DFT results

HSE06 run on Cu3MnTe2S2 [Cmm2] finished: calculated bandgap = 0.0 eV
r2SCAN+rVV10 run on K2Pd2USe4 [C2/m] finished: calculated bandgap = 0.0 eV
HSE06 run on InTa3(PO4)6 [Pc] finished: calculated bandgap = 5.5 eV
r²SCAN run on Na5CuO2(OH)2 [Pnma] finished: calculated bandgap = 2.0 eV
r²SCAN run on Zr12AlSn3 [P4/mmm] finished: calculated bandgap = 0.0 eV
r²SCAN run on CuIr2O6 [P321] finished: calculated bandgap = 0.0 eV
HSE06 run on CaBi(BO3)2 [R-3] finished: calculated bandgap = 0.9 eV
r²SCAN run on In3AlF6 [Fmmm] finished: calculated bandgap = 1.3 eV
HSE06 run on Tl2OsI2Br4 [C2/m] finished: calculated bandgap = 0.9 eV
r²SCAN run on LaCeO2S [P3m1] finished: calculated bandgap = 0.5 eV
HSE06 run on Fe5O7F3 [Pmn21] finished: calculated bandgap = 1.3 eV
HSE06 run on InGa4S7 [Pmn21] finished: calculated bandgap = 1.3 eV